First-principles data

## CrVO3 in R32, no. 155, substitutional platinum impurity at the chromium site, on 1 of 8 sublattice sites
PW91 results
net spin moment of the cell: 2.026 μB
largest spin moment on one atom: 2.534 μB

## chalcopyrite lithium indium diselenide
PET-OMAD-S (machine-learned potential) results
formation energy: -0.8 eV per atom

## ReRu in P-3m1, no. 164, (10-10) surface plane, 9.5 Å slab
DFT (PBEsol) results
work function: 4.8 eV

## LiCdSn in P6_3/mmc, no. 194
WC results
density of states within about 0.4 eV of the Fermi level: 0.370 states/eV per atom

## FeNiTe2 in P-3m1, no. 164, (11-20) surface plane, 7.8 Å slab
DFT (PBEsol) results
remark: doubtful
surface energy: 0.7 J/m²

## YScInN3 in Cm, no. 8, substitutional carbon impurity at the nitrogen site (site 2 of 6), on 1 of 12 sublattice sites
PET-OMat-S (machine-learned potential) results
substitution energy: 3.3 eV

## ordered InSe0.5S0.5 in P3m1, no. 156, nanosheet, 2-layer stack
PBE+D3(BJ) results
electron affinity: 4.5 eV

## HfMoP in P-62m, no. 189, (10-10) surface plane, 12.0 Å slab
DFT (PBE) results
surface energy: 2.2 J/m²

## GaBP2 in P-4m2
HSE06 hybrid DFT results
theoretical band gap: 1.1 eV

## TiNiGe2 in Pmn2_1, no. 31, (010) surface plane, 11.8 Å slab
DFT (PBE) results
theoretical band gap: 0.0 eV

## Si4GeC3 in P-43m, no. 215
PBEsol+D3(BJ) results
remark: doubtful
density of states within about 0.4 eV of the Fermi level: 0.112 states/eV per atom

## AlInSc2O6 in R3, no. 146
SCAN results
electron effective mass: 0.49 electron masses